Simulation summary

PdTeSe (space group P21/m) by DFT-r2SCAN -> DOS at E_F 0.40 per eV per atom
FeCoP2 (space group Pmn21) by DFT-r2SCAN -> DOS at E_F 0.24 per eV per atom
Y2MnIr3P4 (space group P-4m2) by DFT-r2SCAN -> DOS at E_F 0.32 per eV per atom
Y4InN3 (space group P63/mmc) by DFT-r2SCAN -> DOS at E_F 0.23 per eV per atom
Zr2TiNi4As4 (space group Pm) by DFT-r2SCAN -> DOS at E_F 0.22 per eV per atom
Ca2YRhO6 (space group P21/c) by DFT-r2SCAN -> DOS at E_F 0.38 per eV per atom
Ta4Al5 (space group I4/mmm) by DFT-r2SCAN -> DOS at E_F 0.34 per eV per atom
TiRh4Zn3 (space group I4/mmm) by DFT-r2SCAN -> DOS at E_F 0.45 per eV per atom
CaZrSb2 (space group R3m) by r2SCAN+rVV10 -> DOS at E_F 0.26 per eV per atom
ordered Mg2In2.5Ga0.5 (space group P-1) by DFT-r2SCAN -> DOS at E_F 0.37 per eV per atom
Ca2Os3B5 (space group C2) by DFT-r2SCAN -> DOS at E_F 0.32 per eV per atom
SrIr2GaGe (space group P4/nmm) by DFT-r2SCAN -> DOS at E_F 0.35 per eV per atom
Sr4Ca8Mg (space group C2/m) by DFT-r2SCAN -> DOS at E_F 1.15 per eV per atom
Rh4Si3P (space group Pm) by DFT-r2SCAN -> DOS at E_F 0.17 per eV per atom
LaCuAgIn (space group F-43m) by DFT-r2SCAN -> DOS at E_F 0.35 per eV per atom
PdPtAuAl (space group P4mm) by DFT-r2SCAN -> DOS at E_F 0.28 per eV per atom
Hf5O2N5 (space group C2/m) by DFT-r2SCAN -> DOS at E_F 0.077 per eV per atom
Cu2SnTe3 (space group Imm2) by r2SCAN+rVV10 -> DOS at E_F 0.067 per eV per atom
Fe2PSe3 (space group Pm) by DFT-r2SCAN -> DOS at E_F 0.084 per eV per atom
BaMg2Rh (space group Cmcm) by DFT-r2SCAN -> DOS at E_F 0.60 per eV per atom
Nb3Mo5 (space group Imm2) by DFT-r2SCAN -> DOS at E_F 0.49 per eV per atom
BaSrAuGa (space group Amm2) by DFT-r2SCAN -> DOS at E_F 0.78 per eV per atom
Ca5Mg2Ni2 (space group Cmce) by DFT-r2SCAN -> DOS at E_F 0.56 per eV per atom
Ca2Rh3In (space group R-3m) by DFT-r2SCAN -> DOS at E_F 0.52 per eV per atom